Simulation summary

PBE0-D3(BJ) on r²SCAN+rVV10 geometries run on hydrogenated amorphous silicon nitride (SiN:H) with 20% H (modelled as Si44N62H26), one NO molecule (remark: not checked against measurements; the glass is a bond-switching model; the search can miss sites where the gas takes an electron or reacts; for the intact gas, which may also react with the glass; in some cells the gas is partly an ion, which semilocal DFT favours, or the gas reacts beyond the saddle, or some of the gas's spin passes to the glass, or a lower site may be missing) finished: activation energy for diffusion, from the most stable site to the top of the easiest path through the glass (median of 5 cells) = 1.69 eV
DD-r²SCAN run on beta-Si3N4, As-on-N substitution (As_N), nitrogen site having 3 silicon neighbours, mean distance 1.74 Å, excess of spin-up over spin-down worth 1 μB at charge -1 and 0 μB at charge -2, charge -1 relaxed to a metastable form (remark: one charge is never the lowest (negative U)) finished: (-2/-1) CTL above the VBM = 4.28 eV, (-2/-1) CTL below the CBM = 2.67 eV
r2SCAN meta-GGA run on TiSi in Pnma, free-standing 0.73 nm thick (010) film, 4 atomic layers (remark: this method missed its lab check on elements' work functions) finished: Φ = 3.96 eV
r2SCAN meta-GGA run on Mg-doped wurtzite ZnO (50% of cations replaced), dopants in full columns along [0001], supercell of Zn24Mg24O48, σij = 0 for all components (remark: not checked against measurements) finished: longitudinal acoustic velocity along c (open circuit) = 7.10 km/s
RPBE run on Au in Fm-3m, no. 225, pure shear stress on the (110) plane in the [001] direction (remark: past the first instability in r2SCAN) finished: shear stress based on instantaneous area at a shear strain γ of 10.5% = 1.75 GPa, shear stress based on instantaneous area at a shear strain γ of 12.2% = 1.87 GPa, shear stress based on instantaneous area at a shear strain γ of 14% = 1.93 GPa, shear stress based on instantaneous area at a shear strain γ of 15.7% = 1.96 GPa, shear stress based on instantaneous area at a shear strain γ of 17.5% = 1.93 GPa, shear stress based on instantaneous area at a shear strain γ of 21% = 1.81 GPa
r²SCAN + Boltzmann transport with a constant relaxation time run on ZrCu2Cd in Fm-3m, no. 225, cell and coordinates from the r²SCAN meta-GGA (remark: this method missed its lab check on Hall coefficients for a constant mean free path) finished: low-field ordinary Hall constant at 295 K (positive if hole-like) = 0.975 ×10⁻¹⁰ m³/C
ωB97X-D3(BJ) run on gaseous ZnMe(NSi2H6)⁻, doublet, anion of: (disilylamido)(methyl)zinc finished: Hirshfeld charge on Zn = 0.11 e, Hirshfeld charge of the methyl ligand = -0.38 e, Hirshfeld charge on the disilylamido ligand = -0.73 e, Hirshfeld spin population ρ_spin(Zn) = 0.69, Hirshfeld spin population on the methyl ligand = 0.13, Hirshfeld spin population on the disilylamido ligand = 0.17
transition-state theory on r²SCAN+rVV10 run on clean Ru(0001), MoCl5 adsorbed on a full inhibitor layer of acetic acid (bound by AcOH → C2H3O2* + ½ H2; 7.6 per nm²), less one molecule per cell,, surface cell area 1.57 nm² (remark: not checked against measurements; the adsorbed precursor is ionized, so this holds only at about one per cell; with estimated vibrations) finished: Arrhenius parameter Ea of molecular desorption at 400 °C = 1.73 eV, log10 of the pre-exponential factor for molecular desorption in s⁻¹ at 400 °C = 16.8, log10 of the rate coefficient for molecular desorption in s⁻¹ at 250 °C = 0.1, log10 of the rate coefficient for molecular desorption in s⁻¹ at 400 °C = 3.9, log10 of the rate coefficient for molecular desorption in s⁻¹ at 550 °C = 6.2
ωB97X-D3(BJ) run on entrance-channel complex for gas-phase formation of MoO2(SiCl3)Cl from MoO2Cl2 and SiCl2 by insertion, S = 0 finished: interatomic distance R(Mo-Cl) for the bond cleaved during the reaction = 2.22 angstrom, Mayer bond order of the Mo–Cl bond broken in the reaction = 1.11, molybdenum–silicon distance for the bond that the reaction forms = 3.16 angstrom, Mayer bond index of the Mo-Si bond that the reaction creates = 0.12, silicon–chlorine distance for the bond that the reaction forms = 4.18 angstrom, Mayer bond index of the Si-Cl bond that the reaction creates = 0.00
LAK on r²SCAN geometries run on a-In–Ga–Zn–O with cation ratio In:Ga:Zn = 1:3:6, Zn atom (bonded to 4 O; to 3 O without the defect; 3.68 Å from the defect) at interstitial H (charge +1; as a hydroxyl; nearest metals Ga at 2.4 Å, Zn at 2.4 Å, Zn at 2.6 Å, Ga at 3.2 Å and Zn at 3.4 Å) (remark: such values missed their lab check; a learned potential made the glass) finished: ⁶⁷Zn quadrupole coupling constant (C_Q) = 36.7 MHz
HSE06 on r²SCAN+rVV10 geometries run on freestanding (010)-oriented HfO2 thin film 6 cation layers thick, cut from the ferroelectric orthorhombic Pca2_1 phase, polar along c, peroxide formed by adding 1 O to each face of the 26 Å² cell (remark: this method missed its lab check; the k-mesh can miss a band edge) finished: IP (bulk VBM, average of both sides) = 8.59 eV
CCSD(T)//ωB97X-D3(BJ) run on gas-phase dissociative ionization e⁻ + CH2SiMe3 → SiMe3 + CH2⁺ + 2 e⁻, parent molecule: trimethylsilylmethyl radical (remark: not checked against measurements) finished: thermodynamic energy threshold E_thr at 0 K = 14.68 eV